Crystal; System; Theory; Remark; Result
In-Ga-Zn oxide (amorphous, 4:1:1 metal atomic ratio); "O atom (bonded to 3 In; 3.98 Å from the defect) at interstitial H (charge -1; as a hydroxyl; nearest metals Zn at 2.4 Å, In at 2.5 Å, Zn at 2.7 Å, In at 2.8 Å and In at 3.0 Å)"; LAK on r2SCAN geometries; "such values missed their lab check; a learned potential made the glass; it may ionize in a larger cell; metals trap two of the electrons, and in HSE06 such forms are almost never as stable as charge +1"; ¹⁷O quadrupole coupling C_Q (eQV_zz/h) 4.80 MHz
gas-phase oxidative addition of CH3OH to Rh(CH2CHCH2)(CO)2 to form RhH(CH2CHCH2)(CH3O)(CO)2; -; ωB97M-V//ωB97X-D3(BJ); -; "Eckart transmission coefficient for the highest-energy transition state at 100 °C 2.5; Eckart transmission coefficient for the highest-energy transition state at 200 °C 1.7; Eckart transmission coefficient for the highest-energy transition state at 300 °C 1.4; Eckart transmission coefficient for the highest-energy transition state at 400 °C 1.3"